First-principles data

defect chalcopyrite ZnGa2S4 in I-4
functional: PBE+D3
enthalpy of formation: -0.91 eV/atom

MoNb$_5$C$_3$P$_3$ in P3m1
functional: DFT-r2SCAN
enthalpy of formation: -0.58 eV/atom

HfPtTe4 in P2/m
functional: PBE+D3(BJ)
enthalpy of formation: -0.47 eV/atom

ordered Zr$_{0.5}$Ti$_{0.5}$Si in Pmmm
functional: RPBE
enthalpy of formation: -0.49 eV/atom

InCoAu in P6$_3$/mmc
functional: revPBE
remark: doubtful: it includes the strain energy of another functional's geometry
enthalpy of formation: 0.25 eV/atom

Zr$_2$PbCaO$_6$ in P4/mmm
functional: DFT-PBE
enthalpy of formation: -2.81 eV/atom

Sc$_2$B$_3$N$_5$ in Fmm2
functional: rev-vdW-DF2
enthalpy of formation: -1.13 eV/atom

Pb$_2$CoLi$_6$ in P$\bar{6}$2m
functional: PET-OMat-S (machine-learned potential)
enthalpy of formation: -0.01 eV/atom

TaSb$_2$VO$_{10}$ in Amm2
functional: DFT-PBEsol
enthalpy of formation: -1.86 eV/atom

Co$_2$Ti$_9$P$_4$ in P4/mbm
functional: DFT-PBE
enthalpy of formation: -0.90 eV/atom

GeSb$_2$S$_4$, nanosheet
functional: revTPSS
enthalpy of formation: -0.21 eV/atom

Co3S4 in Fd-3m
functional: PET-OMat-S (machine-learned potential)
enthalpy of formation: -0.45 eV/atom
measured: formation enthalpy = -359.2 kJ/mol (298 K)

ZnCd$_2$O$_3$ in C2/m
functional: DFT-PBEsol
enthalpy of formation: -0.90 eV/atom

ZnPdMg in Imma
functional: SevenNet-l3i5 (machine-learned potential)
enthalpy of formation: -0.55 eV/atom

CoMoGe in P$\bar{6}$2m
functional: DFT-PBEsol
enthalpy of formation: -0.17 eV/atom

NbTiO$_4$ in I$\bar{4}$m2
functional: DFT-PBE
enthalpy of formation: -2.77 eV/atom

Ta2Al3C4 in P63/mmc
functional: DFT-PBE
enthalpy of formation: -0.30 eV/atom

InBAsSb in R3m
functional: DFT-PBE
enthalpy of formation: 0.22 eV/atom

LuNbO$_4$ (lutetium niobate) in P$\bar{4}$m2
functional: SevenNet-l3i5 (machine-learned potential)
enthalpy of formation: -2.92 eV/atom

Al$_2$NP in P3m1
functional: r²SCAN+D3(BJ)
enthalpy of formation: -0.56 eV/atom

InSb3STe2Se3 in Cm
functional: DFT-PBE
remark: doubtful: it includes the strain energy of another functional's geometry
enthalpy of formation: -0.19 eV/atom

ordered In$_{0.5}$Al$_{0.5}$As in P3m1
functional: DFT-r2SCAN
enthalpy of formation: -0.48 eV/atom

Cu$_{10}$LaNa in P6/mmm
functional: DFT-PBE
remark: doubtful: it includes the strain energy of another functional's geometry
enthalpy of formation: -0.03 eV/atom

Sn$_4$CoMg in I4/mcm
functional: DFT-PBE
enthalpy of formation: -0.05 eV/atom